Calculated properties

Q: What does PBE+D3(BJ) give for Nb1 S8 V1 W2 (P3m1) (+2.25% equibiaxial strain in (0001))?
A: The atomic volume is 18.2 A^3/atom.

Task: estimate the MACE-MPA-0 (machine-learned potential) result for CaSrSn2O6 (P4/mmm) (remark: without LO-TO splitting).
Answer: highest-frequency Γ mode without LO–TO splitting 752 1/cm

Q: What does DFT-PBE give for Sn6SiO8 (P63mc) (+1% uniaxial strain along [0001])?
A: The strain-induced change in total energy is 0.235 meV/atom and the uniaxial normal stress (compression negative) is 0.597 GPa.

Q: What does DFT-PBE give for O8 Si3 Ti1 (C2)?
A: The atomic volume is 17.6 A^3/atom.

Task: estimate the PET-MAD-S 1.6 (machine-learned potential) result for Pb9 Si7 (Cm).
Answer: lowest q = 0 optical phonon frequency ν_opt (minus sign if imaginary) 26.16 1/cm

Q: What does PET-OMAD-S (machine-learned potential) give for ordered InP0.5As0.5 (Pm) (Pm ordering, 56% unlike pairs)?
A: The atomic volume is 26.8 A^3/atom.

Q: What does MACE-MPA-0 (machine-learned potential) give for O5 Y2 Zr1 (Pnma) (uniaxially strained by +3% along [001])?
A: The strain-induced change in total energy is 4.984 meV/atom and the uniaxial normal stress (compression negative) is 3.572 GPa.

Task: estimate the DFT (LDA) result for TaWMo (Fmm2) (+1.6% biaxial strain in the (001) plane).
Answer: atomic volume 16.1 A^3/atom